DFT results

With r2SCAN+U, we obtain for the (10-1) facet of monoclinic Mn2VSbO6 [P2_1/c] (top layer a half-occupied layer of O, then a half-occupied layer of O and O) a surface energy of 0.97 J/m2. Calculations on the (011) facet of monazite-type yttrium phosphate (top layer O, then O and YP) with DFT-r2SCAN yield a surface energy of 0.62 J/m2. Calculations on the (110) facet of monoclinic YBiO4 [C2/c] (top layer O, then Y) with DFT-r2SCAN yield a surface energy of 1.19 J/m2. Calculations on the (001) facet of tetragonal Ba5Sb3F [I4/mcm] (top layer a half-occupied layer of SbF, then 2 Ba) with r2SCAN+rVV10 yield a surface energy of 0.66 J/m2. With DFT-r2SCAN, we obtain for the (210) surface of V4SiSe4S4 [F-43m] (ending in Se (out of VSe) over S (out of SeS2), V, SeS (out of SeS2), V (out of VSe) and Si) a surface energy of 0.45 J/m2. With DFT-r2SCAN, we obtain for the (101) facet of tetragonal Ag2CuSbS4 [I-42m] (top layer a half-occupied layer of Cu, then S) a surface energy of 0.32 J/m2. With r2SCAN+rVV10, we obtain for the (100) facet of orthorhombic Ba2YInSe5 [Cmc2_1] (top layer a half-occupied layer of Ba2YInSe5, then Ba2YInSe5) a surface energy of 0.84 J/m2. With DFT-r2SCAN, we obtain for the (110) facet of cubic dirhodium phosphide [Fm-3m] (top layer Rh2P, then Rh2P) a surface energy of 1.85 J/m2. Calculations on the (001) facet of tetragonal BaLa2Ta2N6 [I4/mmm] (top layer a half-occupied layer of Ba, then 2 N) with DFT-r2SCAN yield a surface energy of 0.90 J/m2. With DFT-r2SCAN, we obtain for the (101) facet of tetragonal CeRu2Si2 [I4/mmm] (top layer a half-occupied layer of Ce, then Ru) a surface energy of 2.26 J/m2. With DFT-r2SCAN, we obtain for the (100) facet of cubic CrGa4 [Im-3m] (top layer a half-occupied layer of Cr, then 4 Ga) a surface energy of 1.85 J/m2. Calculations on the (010) surface of KNdW2O8 [C2/m] (ending in Nd over 2 O and W) with DFT-r2SCAN yield a surface energy of 0.95 J/m2. Calculations on the (20-1) facet of monoclinic C8H4O4Sn [C2] (top layer H (out of HC), then HO (out of HCO), C, C (out of HCO), C (out of HC) and C) with r2SCAN+rVV10 yield a surface energy of 0.28 J/m2. With DFT-r2SCAN, we obtain for the (100) facet of triclinic CuB2S4O16 [P-1] (top layer O, then O) a surface energy of 0.10 J/m2. With DFT-r2SCAN, we obtain for the (131) facet of monoclinic HfZr5C6 [C2/m] (top layer HfZr5C6, then HfZr5C6) a surface energy of 1.74 J/m2. With r2SCAN+U, we obtain for the (10-14) facet of rhombohedral NiGeO3 [R-3] (top layer O, then 2 O) a surface energy of 1.34 J/m2. With DFT-r2SCAN, we obtain for the (100) surface of CuCd2(PO4)2 [P-1] (ending in half a plane of Cu over O) a surface energy of 0.66 J/m2. Calculations on the (010) facet of triclinic KLi3PbO4 [P-1] (top layer K, then O) with DFT-r2SCAN yield a surface energy of 0.54 J/m2. Calculations on the (100) surface of α-NbO2 [I41/a] (ending in O over O and Nb) with DFT-r2SCAN yield a surface energy of 1.12 J/m2. Calculations on the (11-20) facet of rhombohedral CdGa4P4S [R3m] (top layer CdGa4P4S, then CdGa4P4S) with DFT-r2SCAN yield a surface energy of 0.78 J/m2. Calculations on the (10-10) facet of hexagonal YPt2In [P6_3/mmc] (top layer a half-occupied layer of In, then YPt2) with DFT-r2SCAN yield a surface energy of 1.38 J/m2. Calculations on the (100) facet of tetragonal TiMnAl2 [P4/mmm] (top layer a half-occupied layer of Al, then TiMn) with DFT-r2SCAN yield a surface energy of 1.96 J/m2. Calculations on the (001) surface of Sm3Os [Pnma] (ending in Os over Sm) with DFT-r2SCAN yield a surface energy of 1.20 J/m2. With DFT-r2SCAN, we obtain for the (02-21) surface of AlPO4-31 [R-3] (ending in half a plane of O over O, half a plane of O and O) a surface energy of 0.85 J/m2. Calculations on the (001) surface of Tl2HfSe3 [P21/m] (ending in half a plane of Tl over Se) with r2SCAN+rVV10 yield a surface energy of 0.25 J/m2. With DFT-r2SCAN, we obtain for the (21-30) facet of hexagonal Mg3MnH7 [P6_3/mmc] (top layer a half-occupied layer of H, then 2 H (out of Mg2H3), Mg2H (out of Mg2H3), a half-occupied layer of H and Mg2Mn2) a surface energy of 0.68 J/m2. Calculations on the (110) surface of LaSn [Cmcm] (ending in La over Sn) with DFT-r2SCAN yield a surface energy of 1.14 J/m2. Calculations on the (210) facet of orthorhombic manganese aluminum germanide [Pnma] (top layer MnAlGe, then MnAlGe) with DFT-r2SCAN yield a surface energy of 0.92 J/m2. With DFT-r2SCAN, we obtain for the (11-20) facet of hexagonal La3AlTiS7 [P6_3] (top layer La, then LaS2) a surface energy of 0.74 J/m2. With DFT-r2SCAN, we obtain for the (110) facet of tetragonal magnesium orthotitanate [P4_122] (top layer a half-occupied layer of Mg, then MgTiO3) a surface energy of 1.24 J/m2. With DFT-r2SCAN, we obtain for the (10-11) surface of SrHg3 [P63/mmc] (ending in Hg over Sr) a surface energy of 0.59 J/m2. With DFT-r2SCAN, we obtain for the (110) facet of monoclinic Sr3Fe2O8 [C2/m] (top layer a half-occupied layer of Sr, then Sr and O) a surface energy of 0.62 J/m2.